Simulation summary

Pd6PtAu2Cd9(100) surface (Cmmm, orthorhombic); r²SCAN; surface formation energy 1.03 J/m2
V2Mo2O11 (P2_1/m, monoclinic); r2SCAN+rVV10; D_calc 4.25 g/cc; energy relative to competing phases 28 meV per atom; energy of cohesion 5.80 eV atom⁻¹
SrY4Ga5 (Cmcm, orthorhombic); r2SCAN+rVV10; B0 57 GPa
Co2AgTe(01-11) surface (P-3m1, trigonal); r²SCAN (remark: perhaps lowered by a distortion); surface formation energy 0.32 J/m2
MgRh2Pb (Pmma); r²SCAN; average volume per atom 16.7 A^3/atom
NaGaSe2 (Pna2_1, orthorhombic); r2SCAN+rVV10; minimum energy separation to the next conduction band for states near the CBM 0.56 eV; lightest principal electron mass 0.22 m_e; m*e along the heaviest axis 0.28 m_e; energy separation between the CBM and the opposite-spin conduction band edge 0.00 eV; vertical energy gap from the conduction band edge to the next band up 0.65 eV; smallest separation ΔE_min to the next band for near-edge hole states 0.01 eV
L21 Co2HfSi; r²SCAN; ΔEf -0.57 eV atom⁻¹
Li2TaAl (F-43m), (100) surface; r²SCAN; surface formation energy 0.11 J/m2